Formula & Space group & System & Method & Result \\
\hline
Pt$_7$Ru$_2$ & P$\bar{3}$1m & - & r2SCAN & lattice constant a 4.791 Å; lattice constant c 6.740 Å; density 19.43 g/cm³; mean distance to the nearest neighbour 2.721 Å \\
Sn$_3$Pd$_2$ & P6$_3$/mmc & (10$\bar{1}$0)-plane biaxial strain: -4.5%, cell clamped out of plane & r2SCAN+D3(BJ) & density of states within about 0.2 eV of the Fermi level 0.254 states/eV per atom; energy relative to the unstrained cell 70.83 meV/atom; mean in-plane stress, positive in tension -13.40 GPa \\